DFT results

With GW (G0W0 from PBE), we obtain for Mg2ZnS3 in P-3m1 a computed energy band gap of 2.7 eV.